Simulation summary

When CeNp3S4 (Cmmm) is calculated with r2SCAN meta-GGA, the unsigned on-site spin magnetic moment (Ce, w/ SOC) is 0.91 Bohr magnetons and the unsigned on-site spin magnetic moment (Np, w/ SOC) is 3.49 Bohr magnetons.
When Cr₂W₃V₃ (#71) is calculated with r2SCAN meta-GGA, the unsigned on-site spin magnetic moment (Cr, w/ SOC) is 0.63 Bohr magnetons.
When RuFrS₂ (#71) is calculated with r2SCAN+rVV10, the unsigned on-site spin magnetic moment (Ru, w/ SOC) is 0.74 Bohr magnetons.
When Rb3HgNi2F9 (P-3m1) is calculated with r2SCAN+U, the unsigned on-site spin magnetic moment (Ni, w/ SOC) is 1.73 Bohr magnetons.